First-principles data

Within r2SCAN+rVV10, an MFM capacitor at V = 0 (film: Pca21 Hf$_{0.5}$Zr$_{0.5}$O$_{2}$ (001), both electrodes: IrO$_{2}$ (100) with O termination) (8 cation planes thick, ordered alloy, rutile IrO2 strained to fit the film, abrupt single-domain model, polarization counted from cubic fluorite, with 1/2 O removed and 1/2 F added for each outermost cation at its top interface, polarized away from the top interface, planes counted from the interface that the polarization points away from) (remark: not checked against measurements) is found to have a density of states at the Fermi level in cation plane 7 of 0.0028 per eV per cation and a density of states at the Fermi level in cation plane 8 of 0.047 per eV per cation.
the reaction Ti(N(CH3)2)2Cl2* → Ti(N(CH3)2)Cl2* + N(CH3)2* on Si-terminated C54-TiSi2(111) precovered with 5.1 I per nm² (1.36 nm² surface supercell) was studied in rev-vdW-DF2 (remark: this method missed its lab check on clean surfaces' barriers; the surface itself rearranges; any barrier to entering the layer is left out; only an estimate, as no saddle converged), where its energy of the transition state relative to the gas-phase reactant equals 0.24 eV.
A Zn atom (bonded to 4 O; 3.88 Å from the defect) at an O vacancy (charge 0; the missing O was bonded to 2 Ga and 2 Zn; nearest metals Ga at 1.5 Å, Zn at 1.6 Å, Zn at 2.3 Å, Ga at 2.7 Å and Ga at 3.5 Å) in amorphous mixed oxide of indium, gallium and zinc in the atomic proportions 1:3:6 was studied in r2SCAN (remark: such values missed their lab check; a learned potential made the glass), where its quadrupole coupling C_Q of ⁶⁷Zn equals -25.6 MHz and its field-gradient asymmetry η equals 0.88.
InSb (F-43m) with Y replacing 3.12% of the In atoms (4.5×10²⁰ cm⁻³) (without spin-orbit coupling, r2SCAN+rVV10 cell size and shape kept as before doping, periodically spaced neutral dopants) was studied in TASK on r2SCAN geometries (remark: not checked against measurements), where its computed band gap of the undoped host equals 0.403 eV and its computed gap between the doped cell's filled and empty bands (at the sampled k-points) equals 0.559 eV.